{"formula": "In diffusion along the coincidence interface of Rh(111) with O-terminated α-quartz SiO2(0001)", "case": "periodic interface cell with 13:4 surface cells, 13.9° between the lattices, SiO2 strain -1.5% × -1.5%", "xc": "r2SCAN", "remark": "this method missed its lab check; an idealized interface", "migration energy of the In–vacancy pair on Rh sites along [-101] [eV]": 2.21, "migration energy of the In–vacancy pair on Rh sites along [1-21] [eV]": 2.21}